B-type Sc2O3 (C2/m)
functional: DFT (r2SCAN)
electronic permittivity: 4.63
lowest optical vibration at Γ: 120 cm⁻¹
highest vibration at Γ, with the longitudinal shift: 738 cm⁻¹
mean frequency of the polar vibrations: 228 cm⁻¹
least principal static permittivity: 21.6
measured: Sc2O3 (Ia-3): electronic permittivity 3.96 (square of refractive index)

Ag₇Hf₆F₃₁ (R-3)
functional: r²SCAN0
electronic permittivity: 2.59
lowest optical vibration at Γ: -101 cm⁻¹
highest vibration at Γ, with the longitudinal shift: 611 cm⁻¹

BaMo₂(PO₄)₃ (Cc)
functional: HSE06, on the structure from r²SCAN+U
electronic permittivity: 3.31

BiSbTe₃ (R3m)
functional: DFT (r2SCAN)
electronic permittivity: 29.45

Li₂Ti₄O₉ (P-3c1)
functional: hybrid DFT (HSE06)
electronic permittivity: 4.82
lowest optical vibration at Γ: 90 cm⁻¹
highest vibration at Γ, with the longitudinal shift: 874 cm⁻¹

Mg3CdS4 (R-3m)
functional: HSEsol
electronic permittivity: 5.52
lowest optical vibration at Γ: 84 cm⁻¹
highest vibration at Γ, with the longitudinal shift: 398 cm⁻¹

Ca₂TiO₄ (P4₁22)
functional: r²SCANh
electronic permittivity: 3.72
lowest optical vibration at Γ: 92 cm⁻¹
highest vibration at Γ, with the longitudinal shift: 712 cm⁻¹

α-Al2O3 (R-3c)
functional: DFT (r2SCAN)
electronic permittivity: 3.06
lowest optical vibration at Γ: 306 cm⁻¹
highest vibration at Γ, with the longitudinal shift: 906 cm⁻¹
measured: electronic permittivity 3.1 (single crystal, 300 K)

Al₂GeTe (P-4m2)
functional: HSEsol
electronic permittivity: 9.96
lowest optical vibration at Γ: 77 cm⁻¹
highest vibration at Γ, with the longitudinal shift: 399 cm⁻¹

chalcopyrite AgGaSe2 (I-42d)
functional: r²SCANh
electronic permittivity: 7.00
lowest optical vibration at Γ: 27 cm⁻¹
highest vibration at Γ, with the longitudinal shift: 270 cm⁻¹
measured: electronic permittivity 6.8 (chalcopyrite)

Ba₃Lu₄O₉ (R3)
functional: r²SCAN0
electronic permittivity: 3.62
lowest optical vibration at Γ: 33 cm⁻¹
highest vibration at Γ, with the longitudinal shift: 702 cm⁻¹

AlAs
functional: DFT (r2SCAN)
electronic permittivity: 8.20
lowest optical vibration at Γ: 358 cm⁻¹
highest vibration at Γ, with the longitudinal shift: 399 cm⁻¹
measured: electronic permittivity 8.16 (sphalerite, extrapolated to high frequency)